With r²SCAN+rVV10, we obtain for InSb3 (space group Cmcm) a bandwidth of hyperbolic dispersion of 0.27 eV and an average interband dielectric loss factor ε″ over the 800–2500 nm band of 39. With r2SCAN, we obtain for BaAg10Ga2 (space group Fmmm) a bandwidth of hyperbolic dispersion of 0.00 eV and an average interband dielectric loss factor ε″ over the 800–2500 nm band of 53. Calculations on Ca5Rh2Zn5 (space group C2/m) with r2SCAN yield a bandwidth of hyperbolic dispersion of 0.00 eV and an average interband dielectric loss factor ε″ over the 800–2500 nm band of 34. Calculations on YMg2Ag3 (space group P4/mmm) with r2SCAN yield a bandwidth of hyperbolic dispersion of 0.00 eV and an average interband dielectric loss factor ε″ over the 800–2500 nm band of 32. With r2SCAN, we obtain for Ag2Zn2Ga (space group C2/c) a bandwidth of hyperbolic dispersion of 0.00 eV and an average interband dielectric loss factor ε″ over the 800–2500 nm band of 30. Calculations on Rh2PtIn (space group I4/mmm) with r2SCAN yield a bandwidth of hyperbolic dispersion of 0.00 eV and an average interband dielectric loss factor ε″ over the 800–2500 nm band of 53. With r2SCAN, we obtain for CaY2Al9 (space group R-3m) a bandwidth of hyperbolic dispersion of 0.00 eV and an average interband dielectric loss factor ε″ over the 800–2500 nm band of 64. With r2SCAN, we obtain for MgCu2In (space group P6_3/mmc) a bandwidth of hyperbolic dispersion of 0.00 eV and an average interband dielectric loss factor ε″ over the 800–2500 nm band of 16. Calculations on Cu8ZnGe2 (space group Immm) with r2SCAN yield a bandwidth of hyperbolic dispersion of 0.00 eV and an average interband dielectric loss factor ε″ over the 800–2500 nm band of 46. Calculations on Y4PdAl3 (space group P4/mmm) with r2SCAN yield a bandwidth of hyperbolic dispersion of 0.00 eV and an average interband dielectric loss factor ε″ over the 800–2500 nm band of 31. Calculations on Rh3Te2 (space group P21/m) with r2SCAN yield a bandwidth of hyperbolic dispersion of 0.00 eV and an average interband dielectric loss factor ε″ over the 800–2500 nm band of 33. Calculations on BaPt6Ga4 (space group P-6m2) with r2SCAN yield a bandwidth of hyperbolic dispersion of 0.00 eV and an average interband dielectric loss factor ε″ over the 800–2500 nm band of 31. Calculations on KAg3Br6 (space group Cmmm) with r²SCAN+rVV10 yield a bandwidth of hyperbolic dispersion of 0.21 eV and an average interband dielectric loss factor ε″ over the 800–2500 nm band of 6.0. Calculations on Ta4CuGaC2 (space group P-6m2) with r2SCAN yield a bandwidth of hyperbolic dispersion of 0.00 eV and an average interband dielectric loss factor ε″ over the 800–2500 nm band of 43. Calculations on SrAu3Sn2 (space group C2/m) with r2SCAN yield a bandwidth of hyperbolic dispersion of 0.00 eV and an average interband dielectric loss factor ε″ over the 800–2500 nm band of 41. Calculations on Sr2AgIn2 (space group Amm2) with r2SCAN yield a bandwidth of hyperbolic dispersion of 0.00 eV and an average interband dielectric loss factor ε″ over the 800–2500 nm band of 31.